Computed values

1. triclinic Cd$_{2}$Sn$_{2}$GeO$_{8}$ [P-1], substitutional chromium impurity at the tin site, 1 out of 4: DFT-PBEsol (remark: doubtful: it relaxed to a cell whose proportions differ from the given one's by over 8%) ΔE$_{sub}$ -0.59 eV
2. cubic disilver oxide, substitutional nitrogen impurity at the oxygen site, 1 out of 8: DFT (r2SCAN) ΔE$_{sub}$ 3.19 eV